rev-vdW-DF2 on r2SCAN+rVV10 geometries predicts that a single Sr adatom on suspended graphene with a six-atom vacancy formed by removing one hexagonal ring (remark: the same calculation in r2SCAN+rVV10 missed its lab check) has a binding energy (at its deepest site, against the free atom, positive if bound) of 6.78 eV and an energy relative to an adatom on the pristine sheet (at its deepest site) of -5.85 eV.

harmonic transition-state theory on RPBE//rev-vdW-DF2 predicts that the decomposition of surface-bound CH₃CHCH₂ to surface-bound CH₃CHCH and hydrogen adatom on Mo(321) has a log10 of the forward rate constant in s⁻¹ (200 °C) of 6.4, a log10 of the forward rate constant in s⁻¹ (300 °C) of 7.6, a log10 of the forward rate constant in s⁻¹ (400 °C) of 8.4, a log10 of the backward rate constant in s⁻¹ (300 °C, per site at unit coverages) of 5.5 and a log10 of the reaction probability per collision from the gas (300 °C) of -2.4.

r2SCAN meta-GGA predicts that an H atom (neighbours Ga at 1.57 Å (which has 3 O), Zn at 1.72 Å (3 O); nearest O at 2.48 and 2.59 Å) at an O vacancy holding one H (charge -1; as H on metal; the missing O was bonded to 1 In, 1 Ga and 1 Zn; nearest metals In at 1.7 Å, In at 2.0 Å, In at 2.3 Å, Zn at 2.3 Å and Zn at 3.7 Å) in non-crystalline In–Ga–Zn oxide with [In]:[Ga]:[Zn] = 5:1:6 (remark: such values missed their lab check, which had only other elements; a learned potential made the glass; the structure isn't a minimum in HSE06; metals trap two of the electrons, and in HSE06 such forms are almost never as stable as charge +1) has a quadrupole coupling C_Q of ²H of 0.095 MHz and a field-gradient asymmetry η of 0.15.

r2SCAN + Landauer transport predicts that the Σ39 (111) twist grain boundary in fcc Cu (remark: this method missed its lab check) has a specific resistance of 0.115 fΩ m², a mean electron reflection probability of 11.4 % and a Landauer conductance per area of 0.9891 ×10¹⁵ S/m².